Simulation summary

[HSE06//r2SCAN+rVV10] tetragonal SrTiO3(001), SrO-ended, hydroxylated and restructured, bearing OH bridged between two Sr as well as lattice OH, with 0.8 HCl nm⁻² adsorbed, 1.21 nm^2 surface supercell (remark: a rebuilt layer, which a real surface needn't reach): highest occupied level of the slab's upper half (relative to vacuum) = -6.16 eV, lowest unoccupied level of the slab's upper half (relative to vacuum) = -2.40 eV
[r2SCAN+rVV10//rev-vdW-DF2] CH3CHCH2* dissociating to CH3CHCH* + H* on Al/Cu-terminated θ-CuAl2(101) (remark: not checked against measurements): reaction energy (each species adsorbed separately) = -0.48 eV
[rev-vdW-DF2] SiHCl2 adsorbed on the Si-precovered (13.7 nm⁻²), Co/Si-terminated (100) surface of CoSi, cell cross-section 1.17 nm^2 (remark: this method missed its lab check on clean surfaces): formation energy (against HCl(g), SiH4(g) and H2(g)) = -2.49 eV, change in adsorption energy from the clean surface (positive if weaker) = 0.62 eV
[LAK on r2SCAN geometries] amorphous ternary oxide containing indium and zinc in a mole ratio of 2 to 1, In atom (neighbours O at 2.05, 2.18, 2.19, 2.24 and 2.56 Å; H at 1.79 Å; nearest metal Zn at 3.02 Å; 1.79 Å from the defect) at an O vacancy holding two H (charge 0; as two H on metals; the missing O was bonded to 4 In; nearest metals In at 1.9 Å, In at 2.1 Å, In at 2.4 Å, In at 2.6 Å and In at 3.4 Å) (remark: such values missed their lab check, which had only other elements; a learned potential made the glass): quadrupole coupling C_Q of ¹¹⁵In = -352 MHz, field-gradient asymmetry η = 0.58
[r²SCAN] F-43m InSb containing 4.5×10²⁰ cm⁻³ of Mg_In defects (3.12% of In sites), periodic impurities in the neutral charge state, lattice vectors from r2SCAN+rVV10 before doping (remark: not checked against measurements): change from spin-orbit coupling in the Fermi level's depth in the band (undoped host with as many holes in rigid bands) = 0.161 eV
[BEEF-vdW on rev-vdW-DF2 geometries] Si(110), with one H on each top Si atom, ordered monolayer of the alkyne C10H18 (Si-H* + R-C≡CH → Si-CH=CHR*, R = octyl), 3.19 molecules per nm², 2 per cell (remark: this kind of calculation missed its lab check; such changes were mostly too negative): change in work function on coating (the step in the vacuum level, with no band bending) = -0.75 eV
[LC-ωPBE-D3(BJ)/SMD//B3LYP-D4] the aqueous cleavage of the Al-N bond of AlCl2(H2O)-NH2 (a cluster model of AlN) by HCl, 3 further explicit waters, etchant at 1 mol/L, its parts already together, a path on which the metal first binds the new group (remark: this method missed its lab check; includes the metal's uptake of water; the metal may hold too few waters): Gibbs energy of the reactant complex relative to the separated reactants (25 °C) = -44.1 kJ/mol, Gibbs energy of the first transition state relative to the separated reactants (Al-Cl forms, 25 °C) = 0.7 kJ/mol, Gibbs energy of the intermediate relative to the separated reactants (with the bond whole and a new group other than water on the metal, 25 °C) = -20.5 kJ/mol, Gibbs energy of the second transition state relative to the separated reactants (Al-N breaks and H transfer, 25 °C) = 41.0 kJ/mol, Gibbs energy of the product complex relative to the separated reactants (25 °C) = -25.0 kJ/mol
[HSE] wurtzite ZnO (space group P6_3mc), Li_Zn–Cu_Zn complex, charge -1, spin 1/2, about Cs symmetry, nucleus: Zn with 4 O at 1.95 to 1.98 Å, 3.25 Å from the atom with the most spin (remark: the isotropic part lacks core polarization): principal ⁶⁷Zn hyperfine value (smallest in size) = 1.00 MHz, principal ⁶⁷Zn hyperfine value (middle in size) = 1.19 MHz, principal ⁶⁷Zn hyperfine value (largest in size) = 2.09 MHz
[r²SCAN] N on O's site in amorphous In-Zn oxide (In:Zn = 1:5), at an O site originally bonded to Zn at 2.08 Å, Zn at 2.08 Å, In at 2.20 Å, In at 2.31 Å (remark: a learned potential made the glass; not checked against measurements, and a related check on crystals missed; a single hole may be bound too weakly; one site in one model; includes a lasting rearrangement of the glass): effective correlation energy U = 0.01 eV
[rev-vdW-DF2] amorphous Si3N4 with 4.3 NH2 and 4.3 NH per nm², band of the antisymmetric N-H stretch of weakly hydrogen-bonded NH2 bonded to Si (one mode per cell) at the reacting site after the step N-H* + Hf(NMe2)4 → N-Hf(NMe2)3* + HNMe2, 1.2 nm² cell (remark: not checked against measurements; one small patch, and a learned potential made the glass; the product may have lower forms): infrared intensity (per cell, field normal to the surface) = 1.9 km/mol
[r2SCAN+rVV10] Pd/Pt(111) (single adatom, B step, triangular microfacet) (remark: this method missed its lab check on barriers; the slab's magnetism may be an artefact): hopping barrier on the upper terrace = 0.213 eV, hopping barrier along the step's foot = 0.486 eV, barrier for descending the step by a hop, from its upper edge = 0.657 eV, Ehrlich-Schwoebel barrier by a hop (descent saddle less terrace saddle) = 0.367 eV, barrier for descending the step by exchange, from its upper edge = 0.822 eV, Ehrlich-Schwoebel barrier by exchange (descent saddle less terrace saddle) = 0.531 eV
[ωB97M-V//r2SCAN+rVV10] H-covered 3C-SiC(001)-2×1, reaction SiH2Cl2(g) + H* → SiH2Cl* + HCl(g) (exchange with a surface group; the two bonds swap partners) at a surface Si atom, 1.52 nm² cell (remark: not checked against measurements): adsorption energy before reaction (negative if bound) = -0.39 eV, reaction energy (from the separated reactants to the separated products) = 0.82 eV, reaction energy (from the separated reactants to the adsorbed products, before desorption) = 0.76 eV, desorption energy of the gaseous product = 0.06 eV